DFT results

The reaction O-H* + Ru(acac)2(CO)2 → O-Ru(acac)(CO)2* + Hacac (Ru(acac)2(CO)2 = bis(acetylacetonato)dicarbonylruthenium) at a full inhibitor layer of (dimethylamino)trimethylsilane (bound by SiMe3(NMe2) + H* → SiC3H9* + C2H7N; 0.7 per nm²) on methylated a-SiO2 representing SiOCH, with surface densities of 2.8 nm⁻² for Si-CH3 and 1.4 nm⁻² for OH (slab cell with a surface area of 1.45 nm²) was studied in r2SCAN+rVV10 (remark: not checked against measurements; from a constrained structure, not a true saddle; one patch of a glass that a learned potential made; the slab may have a lower form; the top may be a constrained point on the way into the layer), where its apparent activation energy relative to the separated reactants equals 1.24 eV and its change in transition-state energy on inhibition, inhibited minus uninhibited, most favourable site on each surface equals 0.94 eV.